First-principles data

HISS gives WC-type ZrSe a volume of 19.7 Å³/atom.